First-principles data

| Crystal | Symmetry | System | lab value | Method | Result |
|---|---|---|---|---|---|
| zinc-blende AlP | F-43m, No. 216 | - | - | DFT (PBEsol) | volume 20.5 Å³ per atom |
| rock-salt HfN | - | - | shear modulus 141 GPa (isotropic average), Young's modulus 498 GPa (rock salt, orientation average from single-crystal elastic constants), Poisson's ratio 0.25 (cubic) | DFT (PBEsol) | density of states within about 0.4 eV of the Fermi level 0.289 states/eV per atom; shear modulus (Hill average) 170.8 GPa; Young's modulus (Hill average) 429.2 GPa; Poisson's ratio (Hill average) 0.256; longitudinal speed of sound in a polycrystal 6.076 km/s; transverse speed of sound in a polycrystal 3.478 km/s |
| Pb2SSe2Zn | Cm, No. 8 | - | - | DFT-LDA | energy of formation -0.50 eV per atom |
| GeSiTa | Fdd2, No. 43 | +1% uniaxial strain along [100] | - | PET-OMat-S (machine-learned potential) | energy relative to the unstrained cell 1.074 meV/atom; uniaxial stress, positive in tension 2.202 GPa |
| Ru | - | +1% biaxial strain in the (0001) plane, other dimensions held | - | DFT (PBEsol) | lowest optical phonon at the zone centre (negative if imaginary) 192.5 cm⁻¹ |
| KNbO6Sb2 | P4mm, No. 99 | - | - | DFT (PBE) | hole mass (harmonic mean over directions) 5.920 m_e |
| ordered Cd0.25Zn0.75Se | Pmm2, No. 25 | +3.6% biaxial strain in the (100) plane | - | DFT (PBE) | hole mass (harmonic mean over directions) 0.172 m_e; mean in-plane stress, positive in tension 3.378 GPa |
| ordered Sn0.25Si0.75C | P-43m, No. 215 | +1.6% uniaxial strain along [111], other dimensions held | - | r2SCAN meta-GGA | mean electron mass 0.49 electron masses |